Relaxed structures from a DFT study of a Si vacancy near the interface of SiO2 on Si(111)

They can include metastable forms and reference structures, such as a clean host or a free molecule. Learned potentials proposed many of the starting structures, and made any amorphous part.

A periodic cell (H6O85Si181, charge +2), relaxed in r2SCAN:
272
Lattice="11.5491 0 0 0 13.3358 0 -0.2515 0.7446 30.4363" pbc="T T T"
Si 7.575 0.18 0.629
Si 9.522 3.611 0.568
Si 9.553 10.234 0.645
Si 5.586 10.322 0.65
Si 11.405 0.263 0.675
Si 3.757 0.372 0.741
Si 1.956 3.425 0.678
Si 0.02 6.874 0.723
Si 3.749 6.912 0.735
Si 1.829 10.256 0.699
Si 5.664 3.582 0.804
Si 7.606 6.833 0.855
Si 7.636 2.439 1.397
Si 11.458 2.493 1.419
Si 7.567 9.15 1.352
Si 1.829 12.505 1.416
Si 1.897 5.686 1.482
Si 9.606 5.787 1.502
Si 3.74 9.141 1.504
Si 11.473 9.119 1.474
Si 9.516 12.448 1.464
Si 5.649 12.504 1.5
Si 5.653 5.79 1.602
Si 3.811 2.482 1.729
Si 7.619 2.446 3.787
Si 11.453 2.473 3.803
Si 7.587 9.132 3.752
Si 11.45 9.122 3.829
Si 1.821 12.479 3.797
Si 9.517 12.456 3.821
Si 1.847 5.745 3.851
Si 5.654 5.786 3.939
Si 9.564 5.777 3.855
Si 3.751 9.13 3.852
Si 5.659 12.472 3.852
Si 3.758 2.462 4.024
Si 9.538 1.347 4.61
Si 7.623 4.666 4.623
Si 1.829 7.992 4.608
Si 5.685 8.033 4.639
Si 9.512 8.02 4.597
Si 7.593 11.339 4.602
Si 3.732 11.361 4.632
Si 11.454 11.356 4.609
Si 1.798 1.341 4.663
Si 5.714 1.344 4.668
Si 11.471 4.665 4.665
Si 3.742 4.682 4.764
Si 1.798 1.336 7.028
Si 5.69 1.335 7.014
Si 9.528 1.344 6.98
Si 7.616 4.671 6.991
Si 11.457 4.67 7.021
Si 1.828 8.002 6.968
Si 5.681 8.022 6.996
Si 9.521 8.009 6.97
Si 7.597 11.332 6.963
Si 3.738 11.352 6.995
Si 11.447 11.357 6.977
Si 3.716 4.669 7.108
Si 3.745 0.238 7.796
Si 7.61 0.212 7.762
Si 11.428 0.231 7.82
Si 5.691 3.562 7.78
Si 9.536 3.557 7.797
Si 3.752 6.912 7.797
Si 7.601 6.9 7.78
Si 11.453 6.906 7.771
Si 1.811 10.224 7.762
Si 5.671 10.244 7.779
Si 9.528 10.235 7.757
Si 1.777 3.534 7.887
Si 5.659 3.576 10.129
Si -0.081 6.907 10.134
Si 3.748 6.898 10.145
Si 7.604 6.898 10.145
Si 1.808 10.222 10.119
Si 5.672 10.239 10.137
Si 9.532 10.211 10.123
Si 7.583 13.538 10.112
Si 9.533 3.565 10.163
Si 3.739 13.575 10.163
Si 11.422 13.566 10.194
Si 1.736 3.521 10.276
Si 7.607 2.428 10.865
Si 3.746 2.479 10.937
Si 5.673 5.782 10.936
Si 9.545 5.806 10.915
Si 3.739 9.127 10.903
Si 7.607 9.133 10.918
Si 1.811 12.434 10.918
Si 9.492 12.447 10.936
Si 5.665 12.454 10.947
Si 1.83 5.78 10.954
Si 11.444 9.12 10.965
Si 11.323 2.389 11.159
Si 7.489 2.502 13.173
Si 3.744 9.128 13.24
Si 3.75 2.536 13.275
Si 1.848 5.789 13.306
Si 5.672 5.761 13.292
Si 9.59 5.824 13.259
Si 7.637 9.124 13.268
Si 11.43 9.122 13.34
Si 9.465 12.292 13.267
Si 1.825 12.434 13.262
Si 5.669 12.465 13.31
Si 11.245 2.352 13.651
Si 1.847 1.336 13.965
Si 7.69 4.677 13.976
Si 5.69 8.023 13.971
Si 5.676 1.369 14.087
Si -0.077 4.677 14.108
Si 1.853 8.024 14.095
Si 3.753 11.333 14.076
Si -0.112 11.383 14.117
Si 3.758 4.718 14.233
Si 9.509 8.007 14.175
Si 7.546 11.322 14.199
Si 9.892 1.571 15.971
Si 2.093 1.358 16.235
Si 7.734 4.674 16.281
Si 5.731 8.073 16.278
Si 5.833 1.424 16.422
Si 0.043 4.785 16.43
Si 1.914 8.068 16.441
Si 3.771 11.361 16.426
Si -0.136 11.406 16.466
Si 9.514 7.966 16.572
Si 7.61 11.354 16.591
Si 3.807 4.757 16.671
Si 7.892 13.711 16.894
Si 0.148 13.691 17.021
Si 3.946 13.575 17.143
Si 1.853 3.488 17.219
Si 5.839 3.663 17.183
Si 9.689 3.702 17.21
Si 7.479 6.819 17.175
Si 0.004 6.98 17.234
Si 1.796 10.3 17.157
Si 3.893 7.082 17.332
Si 5.602 10.187 17.304
Si 9.541 10.194 17.326
O 8.183 0.65 18.49
O 0.345 0.619 18.642
H 3.902 13.59 18.625
O 6.904 6.504 18.704
O 1.504 3.062 18.787
O 6.15 3.897 18.787
O 1.629 10.306 18.78
O 9.744 3.809 18.866
O 4.163 7.468 18.927
O 5.287 9.87 18.906
O 9.602 10.019 18.967
Si 1.115 1.701 19.59
Si 0.243 6.793 19.554
Si 6.574 5.209 19.658
H 1.33 5.841 19.87
Si 4.578 8.745 19.881
O 8.016 11.802 19.984
Si 8.168 13.413 20.004
O 10.357 6.159 20.062
Si 9.547 4.744 20.21
O 0.638 8.262 20.171
Si 1.635 9.552 20.21
O 2.446 1.085 20.27
O 7.961 4.938 20.418
Si 8.925 10.509 20.36
O 3.18 9.214 20.543
O 5.329 5.43 20.669
O 9.539 13.823 20.685
O 6.979 0.722 20.842
O 0.112 1.984 20.81
O 8.013 9.357 21.018
O 5.592 8.49 21.13
O 1.13 10.62 21.293
O 10.061 10.883 21.424
O 4.679 1.484 21.483
Si 10.736 0.938 21.633
O 10.029 4.05 21.56
Si 3.099 1.506 21.693
Si 6.759 9.201 22.035
O 0.014 12.943 22.001
Si 6.065 1.007 22.124
O 2.661 3.008 22.117
Si -0.085 11.332 22.066
Si 5.21 5.573 22.282
O 1.427 6.841 22.601
O 6.308 10.65 22.573
O 6.675 6.119 22.678
O 3.984 6.542 22.744
O 10.227 1.804 22.904
O 2.648 13.83 22.882
Si 10.482 3.416 22.962
H 0.607 7.157 22.985
O 6.702 2.137 23.085
O 5.099 4.162 23.062
O 5.825 13.079 23.07
O 0.464 3.743 23.23
O 7.178 8.439 23.419
Si 2.01 3.502 23.523
Si 2.613 6.407 23.622
O -0.029 10.862 23.596
Si 6.098 11.682 23.792
Si 6.039 3.268 24.025
Si 7.047 6.937 24.007
O 2.59 4.871 24.096
O 9.738 4.082 24.208
Si 2.232 0.787 24.431
O 2.278 2.382 24.657
O 7.233 4.06 24.744
O 8.416 6.359 24.675
O 4.827 11.285 24.692
O 0.718 13.661 24.69
O 7.368 11.793 24.806
O 2.316 10.946 24.916
H 9.847 13.036 24.863
O 5.799 6.705 25.039
O 2.414 7.219 25.019
Si 0.738 10.627 24.991
Si 8.622 4.79 25.094
O 5.106 2.7 25.23
O 0.603 9.07 25.341
O 3.26 13.349 25.409
Si 3.55 11.761 25.549
Si 11.085 13.081 25.634
Si 1.488 7.968 26.11
O 0.051 11.598 26.088
Si 7.563 11.969 26.405
Si 5.698 6.241 26.595
O 9.008 4.647 26.658
Si 5.069 3.164 26.788
O 7.556 13.527 26.831
O 10.864 0.672 26.93
O 5.693 4.656 26.875
O 8.95 11.26 26.859
O 0.36 7.128 26.95
O 3.794 11.45 27.124
O 7.029 6.895 27.202
O 2.47 8.608 27.232
O 6.384 11.235 27.207
O 4.351 6.789 27.267
O 3.603 3.19 27.459
O 5.917 2.105 27.657
O 10.912 3.178 27.836
O 10.629 9.35 27.814
Si 7.293 1.328 27.944
O 1.514 1.727 27.927
O 8.48 2.393 27.884
Si 9.387 3.713 27.919
Si -0.088 1.663 28.036
Si 3.774 8.079 28.024
O 4.909 9.221 28.022
Si 5.037 10.828 27.956
O 9.478 7.016 28.091
Si 10.913 7.76 28.067
Si 9.287 10.232 28.057
O 8.05 9.184 28.188
Si 7.97 7.571 28.283
Si 2.685 2.585 28.628
O 9.19 4.452 29.356
O 9.409 11.067 29.44
O 7.247 14.035 29.437
O 11.027 1.062 29.478
O 2.031 3.793 29.529
O 0.017 7.571 29.535
O 3.41 7.664 29.536
O 5.09 11.354 29.482
O 3.514 1.548 29.581
H 1.594 10.953 29.644
O 7.297 7.205 29.696
H 5.26 4.346 29.757

A periodic cell (H6O85Si181, charge +2), relaxed in r2SCAN:
272
Lattice="11.5491 0 0 0 13.3358 0 -0.2515 0.7446 30.4363" pbc="T T T"
Si 9.567 3.626 0.544
Si 7.645 0.204 0.642
Si 11.468 0.286 0.681
Si 1.983 3.449 0.738
Si 0.059 6.9 0.733
Si 3.784 6.925 0.739
Si 1.882 10.274 0.711
Si 5.63 10.339 0.673
Si 9.614 10.266 0.665
Si 3.807 0.392 0.771
Si 5.708 3.602 0.819
Si 7.639 6.849 0.848
Si 7.62 9.171 1.34
Si 7.684 2.466 1.397
Si 11.487 2.511 1.439
Si 1.881 12.521 1.43
Si 1.929 5.715 1.495
Si 9.643 5.806 1.483
Si 11.524 9.144 1.489
Si 3.786 9.152 1.511
Si 5.708 12.528 1.499
Si 9.578 12.478 1.482
Si 5.696 5.811 1.609
Si 3.856 2.503 1.751
Si 7.652 9.155 3.743
Si 7.69 2.471 3.789
Si 11.507 2.489 3.816
Si 9.629 5.798 3.84
Si 11.512 9.142 3.84
Si 1.883 12.493 3.805
Si 9.585 12.481 3.837
Si 1.91 5.765 3.858
Si 5.737 5.805 3.947
Si 3.812 9.143 3.856
Si 5.727 12.496 3.851
Si 3.829 2.483 4.041
Si 9.597 1.372 4.627
Si 7.71 4.682 4.644
Si 1.888 8.011 4.607
Si 9.572 8.041 4.593
Si 5.753 8.054 4.633
Si -0.034 11.379 4.621
Si 3.801 11.377 4.625
Si 7.658 11.361 4.601
Si 1.863 1.359 4.66
Si 5.787 1.365 4.672
Si -0.021 4.686 4.662
Si 3.816 4.712 4.747
Si 1.881 1.349 7.02
Si 5.776 1.357 7.014
Si 9.605 1.366 6.997
Si -0.014 4.686 7.017
Si 7.74 4.677 7.025
Si 1.894 8.014 6.957
Si 5.758 8.042 6.987
Si 9.587 8.034 6.965
Si -0.034 11.373 6.986
Si 3.813 11.365 6.984
Si 7.669 11.356 6.964
Si 3.828 4.702 7.077
Si 1.881 10.236 7.739
Si 7.689 0.235 7.777
Si -0.043 0.259 7.821
Si 3.83 0.252 7.78
Si 1.889 3.568 7.817
Si 5.79 3.59 7.768
Si -0.03 6.924 7.758
Si 3.825 6.94 7.779
Si 7.675 6.917 7.777
Si 5.746 10.262 7.773
Si 9.593 10.256 7.768
Si 9.668 3.549 7.889
Si 3.828 0.25 10.142
Si 5.84 3.601 10.103
Si -0.017 6.917 10.116
Si 3.833 6.924 10.122
Si 7.679 6.915 10.137
Si 1.875 10.197 10.085
Si 5.748 10.255 10.129
Si 9.596 10.257 10.132
Si 7.676 13.565 10.127
Si 1.945 3.569 10.175
Si -0.021 13.567 10.196
Si 9.759 3.508 10.309
Si 7.74 2.449 10.901
Si 3.916 2.509 10.869
Si 1.913 5.809 10.911
Si 5.745 5.806 10.918
Si 9.622 5.799 10.895
Si -0.053 9.124 10.94
Si 3.812 9.144 10.883
Si 7.678 9.152 10.923
Si 1.898 12.404 10.859
Si 5.751 12.47 10.936
Si 9.573 12.473 10.963
Si 0.212 2.359 11.255
Si 3.75 2.544 13.196
Si 7.596 2.514 13.225
Si 9.546 5.848 13.222
Si 3.747 9.188 13.216
Si 1.802 12.496 13.185
Si 1.885 5.803 13.266
Si 5.671 5.831 13.272
Si -0.1 9.129 13.312
Si 7.64 9.168 13.281
Si 5.702 12.491 13.297
Si 9.507 12.479 13.327
Si 1.619 1.524 13.446
Si 5.665 1.403 14.031
Si 7.635 4.734 13.965
Si 5.68 8.083 13.973
Si 3.74 11.406 14.025
Si -0.09 4.861 14.083
Si 1.862 8.053 14.069
Si -0.109 11.374 14.063
Si 9.312 1.306 14.247
Si 3.775 4.727 14.182
Si 9.516 8.034 14.164
Si 7.574 11.362 14.226
Si 1.685 1.465 15.804
Si 7.647 4.691 16.273
Si 5.651 8.078 16.288
Si 5.621 1.447 16.358
Si -0.072 4.726 16.391
Si 1.852 8.05 16.415
Si 3.682 11.401 16.364
Si 11.337 11.363 16.41
Si 9.44 7.956 16.549
Si 9.521 1.422 16.574
Si 3.738 4.755 16.617
Si 7.513 11.333 16.642
Si 3.587 13.704 16.787
Si 0.017 13.632 16.995
Si 1.782 3.461 17.08
Si 1.735 10.3 17.104
Si 5.757 3.666 17.174
Si 7.403 6.82 17.196
Si -0.071 6.965 17.188
Si 7.48 13.643 17.212
Si 9.557 3.71 17.27
Si 3.819 7.072 17.333
Si 5.494 10.198 17.305
Si 9.47 10.175 17.336
H 3.355 0.561 18.237
O 0.603 13.776 18.528
O 1.562 2.947 18.636
O 6.878 6.482 18.74
O 1.653 10.316 18.73
O 7.323 0.542 18.828
O 6.115 3.887 18.772
O 9.712 3.936 18.895
O 4.108 7.457 18.929
O 5.181 9.878 18.905
O 9.572 9.951 18.972
Si 1.214 1.604 19.486
Si 0.13 6.845 19.531
Si 6.53 5.179 19.682
H 1.155 5.847 19.911
Si 4.505 8.741 19.888
O 10.194 6.324 20.024
O 7.952 11.661 20.026
O 0.566 8.313 20.106
O 2.534 1.066 20.24
Si 9.498 4.857 20.233
Si 1.588 9.584 20.167
Si 7.999 13.266 20.158
O 9.522 13.777 20.267
Si 8.889 10.389 20.381
O 7.904 4.903 20.482
O 0.096 1.902 20.604
O 3.106 9.196 20.554
O 5.274 5.373 20.686
O 7.974 9.239 21.037
O 5.519 8.504 21.142
O 1.075 10.683 21.213
Si 10.61 0.914 21.367
O 7.222 13.749 21.449
O 4.778 1.362 21.504
O 10.172 4.228 21.533
O 10.012 10.768 21.454
Si 3.179 1.448 21.67
O -0.172 12.942 21.917
Si -0.145 11.331 22.032
O 2.734 2.955 22.084
Si 6.708 9.172 22.053
Si 5.165 5.527 22.301
Si 6.028 0.873 22.397
O 9.956 1.812 22.548
O 1.368 6.922 22.598
O 6.318 10.65 22.588
O 6.622 6.111 22.665
O 3.918 6.47 22.754
O 2.657 13.768 22.827
Si 10.431 3.345 22.853
H 0.609 7.351 23
O 5.09 4.128 23.109
O 0.429 3.315 23.207
O 6.597 2.035 23.342
O 5.564 12.996 23.327
O 7.105 8.417 23.448
Si 1.997 3.375 23.477
Si 2.525 6.375 23.6
O 0.004 10.874 23.558
Si 6.048 11.575 23.887
O 2.378 4.827 23.998
Si 7.031 6.898 24.003
Si 5.996 3.284 24.146
O 9.72 4.012 24.125
Si 2.297 0.714 24.395
O 2.408 2.308 24.621
O 8.437 6.333 24.606
O 0.771 13.63 24.671
O 7.24 4.067 24.785
O 4.836 11.036 24.802
O 7.351 11.755 24.847
O 2.31 10.881 24.935
H 9.88 13.1 24.863
O 2.378 7.143 25.026
Si 0.727 10.596 24.968
Si 8.659 4.77 25.051
O 5.811 6.619 25.053
O 0.589 9.032 25.302
O 3.327 13.247 25.345
O 5.062 2.833 25.381
Si 3.559 11.66 25.576
Si 11.128 13.082 25.624
Si 1.479 7.945 26.102
O 0.033 11.572 26.054
Si 7.556 11.979 26.441
O 9.104 4.671 26.605
Si 5.754 6.273 26.64
O 7.535 13.547 26.832
O 10.956 0.658 26.937
Si 5.123 3.255 26.94
O 8.956 11.298 26.896
O 5.835 4.711 27.037
O 0.353 7.133 26.965
O 7.057 7.05 27.16
O 2.483 8.593 27.202
O 3.772 11.439 27.17
O 4.381 6.798 27.277
O 6.382 11.252 27.253
O 3.66 3.331 27.598
O 5.941 2.134 27.757
O 8.511 2.421 27.798
O 10.959 3.178 27.805
O 10.651 9.379 27.807
O 1.585 1.778 27.912
Si 9.44 3.726 27.878
Si 7.333 1.354 27.954
Si -0.016 1.678 28.029
Si 3.778 8.08 28.027
Si 5.033 10.835 27.992
O 9.486 7.055 28.118
Si 10.925 7.79 28.082
O 4.907 9.228 28.051
Si 9.331 10.282 28.093
Si 7.987 7.635 28.306
O 8.091 9.248 28.29
Si 2.711 2.635 28.686
O 9.237 4.444 29.327
O 7.367 0.727 29.446
O 11.108 1.095 29.481
O 0.045 7.615 29.541
O 3.406 7.666 29.538
O 9.504 11.129 29.461
O 5.092 11.372 29.512
O 3.535 1.576 29.614
O 2.008 3.808 29.585
O 7.289 7.209 29.688
H 1.643 10.973 29.656
H 5.294 4.373 29.775

A periodic cell (H6O85Si181), relaxed in r2SCAN:
272
Lattice="11.5491 0 0 0 13.3358 0 -0.2515 0.7446 30.4363" pbc="T T T"
Si 7.564 0.168 0.623
Si 9.505 3.61 0.598
Si 9.542 10.226 0.646
Si 11.394 0.256 0.707
Si 3.746 0.362 0.74
Si 1.949 3.422 0.67
Si 0.019 6.875 0.693
Si 3.752 6.908 0.725
Si 1.815 10.256 0.699
Si 5.587 10.321 0.663
Si 5.646 3.57 0.795
Si 7.611 6.839 0.832
Si 7.608 2.425 1.387
Si 11.444 2.491 1.416
Si 1.882 5.688 1.443
Si 7.553 9.145 1.352
Si 1.813 12.499 1.424
Si 9.596 5.799 1.492
Si 3.724 9.137 1.485
Si 11.454 9.11 1.46
Si 9.492 12.437 1.461
Si 5.629 12.5 1.499
Si 5.651 5.789 1.558
Si 3.786 2.469 1.721
Si 7.592 2.434 3.776
Si 11.43 2.473 3.8
Si 1.834 5.747 3.813
Si 9.547 5.792 3.846
Si 3.731 9.129 3.837
Si 7.57 9.133 3.754
Si 11.43 9.117 3.82
Si 9.491 12.447 3.818
Si 1.796 12.472 3.804
Si 5.647 5.79 3.89
Si 5.636 12.47 3.855
Si 3.736 2.454 4.02
Si 9.508 1.339 4.593
Si 7.598 4.664 4.577
Si 11.452 4.676 4.63
Si 1.805 7.988 4.588
Si 5.66 8.027 4.617
Si 9.49 8.031 4.61
Si 7.565 11.335 4.606
Si 11.421 11.345 4.605
Si 3.705 11.353 4.627
Si 1.766 1.334 4.662
Si 5.685 1.337 4.671
Si 3.732 4.689 4.703
Si 7.582 4.668 6.933
Si 1.752 1.326 7.028
Si 5.656 1.326 7.018
Si 9.491 1.337 6.961
Si 3.717 4.681 7.035
Si 11.435 4.687 6.976
Si 1.799 8 6.952
Si 5.653 8.017 6.975
Si 9.489 8.036 6.994
Si 3.701 11.343 6.99
Si 7.566 11.332 6.972
Si 11.403 11.346 6.975
Si 9.502 3.57 7.719
Si 7.568 6.883 7.746
Si 3.7 0.228 7.789
Si 7.577 0.209 7.773
Si 11.369 0.211 7.823
Si 1.78 3.562 7.788
Si 5.662 3.562 7.752
Si 3.723 6.908 7.774
Si 11.421 6.913 7.762
Si 1.768 10.217 7.754
Si 5.633 10.235 7.769
Si 9.485 10.262 7.824
Si 1.768 3.573 10.135
Si 5.647 3.563 10.099
Si 9.508 3.579 10.058
Si 3.721 6.898 10.127
Si 7.569 6.873 10.105
Si 11.425 6.921 10.128
Si 1.749 10.212 10.115
Si 5.626 10.225 10.126
Si 7.545 13.547 10.128
Si 9.471 10.296 10.224
Si 3.675 13.555 10.156
Si 11.33 13.556 10.202
Si 7.6 2.45 10.834
Si 3.71 2.475 10.879
Si 11.38 2.463 10.925
Si 1.799 5.791 10.927
Si 5.635 5.761 10.915
Si 9.512 5.791 10.886
Si 3.685 9.119 10.89
Si 7.556 9.092 10.881
Si 1.726 12.423 10.907
Si 5.612 12.442 10.926
Si 11.378 9.129 10.981
Si 9.392 12.524 11.151
Si 7.719 2.429 13.151
Si 3.678 2.462 13.216
Si 9.561 5.794 13.243
Si 7.519 8.944 13.215
Si 3.672 9.094 13.232
Si 11.148 2.41 13.253
Si 5.626 5.658 13.276
Si 1.811 5.77 13.29
Si 1.666 12.393 13.255
Si 5.596 12.409 13.288
Si 11.338 9.141 13.364
Si 9.159 12.486 13.626
Si 1.674 1.315 13.851
Si 5.708 1.373 13.934
Si 7.676 4.618 13.945
Si 5.583 7.903 13.948
Si -0.107 4.608 14.031
Si 3.64 11.316 14.034
Si 1.77 8.002 14.091
Si 7.388 11.062 14.12
Si 3.701 4.63 14.188
Si 9.444 7.954 14.16
Si 11.241 11.399 14.154
Si 8.054 13.488 15.878
Si 1.953 1.269 16.126
Si 5.919 1.293 16.253
Si 7.749 4.589 16.258
Si 5.696 7.988 16.257
Si 0.004 4.615 16.388
Si 3.717 11.291 16.381
Si 1.878 7.953 16.454
Si 7.553 11.219 16.496
Si 11.374 11.295 16.497
Si 3.812 4.617 16.634
Si 9.478 7.889 16.572
Si 3.918 13.544 16.975
Si 5.88 3.529 17.137
Si 7.455 6.73 17.141
Si 1.773 10.2 17.146
Si 1.848 3.357 17.176
Si -0.049 6.832 17.217
Si 0.157 13.521 17.219
Si 9.561 1.25 17.314
Si 9.657 3.631 17.338
Si 3.881 6.965 17.319
Si 5.55 10.119 17.264
Si 9.473 10.118 17.333
H 3.868 13.678 18.458
O 6.905 6.412 18.686
O 8.867 0.891 18.77
O 1.58 2.88 18.752
O 6.15 3.806 18.757
O 1.675 10.259 18.781
O 0.768 13.602 18.763
O 9.807 4.002 18.945
O 4.158 7.374 18.921
O 5.236 9.804 18.874
O 9.445 10.019 18.988
Si 1.232 1.557 19.63
Si 6.557 5.121 19.63
Si 0.125 6.795 19.562
Si 4.579 8.663 19.855
H 1.161 5.809 19.994
O 8.1 12.011 20.003
Si 8.329 13.607 20.144
O 10.238 6.292 20.196
O 0.641 8.237 20.159
Si 1.659 9.516 20.206
Si 9.506 4.83 20.305
Si 8.902 10.649 20.379
O 2.503 1.106 20.501
O 7.907 4.876 20.47
O 6.98 1.012 20.616
O 0.006 1.904 20.622
O 3.185 9.104 20.556
O 5.327 5.361 20.663
O 5.63 8.434 21.089
O 7.918 9.634 21.139
O 9.375 0.523 21.328
O 1.187 10.592 21.298
O 10.138 10.953 21.359
O 10.013 4.091 21.63
O 4.729 1.481 21.673
Si 10.844 0.981 21.75
H 1.607 6.748 21.78
Si 3.159 1.554 21.896
Si 6.218 1.051 22.04
Si -0.012 11.364 22.038
O 0.164 12.974 21.959
Si 6.68 9.21 22.082
O 2.711 3.064 22.267
Si 5.289 5.533 22.273
O 6.757 6.068 22.663
O 1.522 6.942 22.717
O 6.282 12.955 22.74
O 4.105 6.544 22.755
O 5.969 10.468 22.794
O 10.677 1.95 23.032
Si 10.635 3.573 23.012
O 2.707 0.598 23.123
O 6.811 2.099 23.121
O 5.183 4.125 23.058
O 0.569 4.142 23.166
O 7.24 8.395 23.384
Si 2.028 3.66 23.615
O 0.019 10.941 23.584
Si 2.744 6.478 23.666
Si 6.115 11.743 23.767
Si 6.11 3.234 24.033
Si 7.101 6.907 23.989
O 2.745 4.955 24.209
O 9.841 4.091 24.297
Si 2.121 0.935 24.605
O 8.456 6.34 24.687
O 4.812 11.868 24.691
O 0.629 13.714 24.729
O 2.055 2.537 24.775
O 7.299 4.022 24.768
O 7.379 11.737 24.794
O 2.359 11.131 24.924
H 9.782 13.042 24.897
O 5.84 6.686 25.011
O 2.527 7.327 25.028
Si 0.792 10.723 24.979
Si 8.672 4.782 25.13
O 5.128 2.674 25.211
O 0.703 9.169 25.328
Si 3.521 12.001 25.631
Si 11.018 13.098 25.672
O 3.072 13.559 25.701
Si 1.541 8.04 26.093
O 0.042 11.63 26.092
Si 7.564 11.971 26.389
Si 5.71 6.237 26.571
O 9.011 4.652 26.701
Si 5.055 3.15 26.773
O 5.657 4.651 26.84
O 7.532 13.537 26.798
O 0.392 7.189 26.895
O 8.962 11.296 26.858
O 10.796 0.679 26.973
O 3.822 11.508 27.143
O 4.376 6.826 27.233
O 7.05 6.858 27.187
O 6.393 11.232 27.19
O 2.492 8.652 27.254
O 3.586 3.155 27.434
O 5.912 2.108 27.65
O 10.641 9.378 27.786
Si 7.282 1.321 27.94
O 1.484 1.72 27.923
O 8.469 2.388 27.892
O 10.897 3.178 27.887
Si 9.372 3.712 27.96
O 9.508 7.031 28.034
Si 10.938 7.789 28.027
Si 3.798 8.098 28.023
O 4.923 9.248 28.021
Si 9.289 10.241 28.038
Si 5.054 10.853 27.967
Si -0.115 1.658 28.072
O 8.059 9.181 28.105
Si 7.995 7.57 28.245
Si 2.669 2.566 28.622
O 9.154 4.461 29.38
O 9.38 11.05 29.434
O 7.231 14.013 29.422
O 11.018 1.042 29.504
O 2.026 3.784 29.513
O 0.023 7.588 29.497
O 3.438 7.653 29.52
O 5.118 11.373 29.488
O 3.494 1.524 29.568
H 1.573 10.966 29.642
H 5.234 4.325 29.747
O 7.331 7.235 29.663
